Simulation summary

## double perovskite Sr2CdTeO6
r2SCAN results
m*h,b: 3.4 mₑ
hole effective mass mh* at 24° from the (001) normal: 3.9 mₑ
effective mass of holes at an angle of 11° to [10−1]: 5.4 mₑ

## Cd1 Cs3 F9 Hg2 in P-3m1, No. 164
r2SCAN results
m* of holes parallel to the (001) plane: 1.0 mₑ
c-axis hole effective mass: 1.1 mₑ

## Co2 Ni1 V1 in R-3m, No. 166
r2SCAN results
magnetic moment per atom: 0.28 μ_B/atom

## Rh3 Ti4 in R-3, No. 148
r2SCAN results
Vzz at the Rh nucleus: -3.40 ×10²¹ V/m²
EFG asymmetry parameter η at the Rh site: 0.13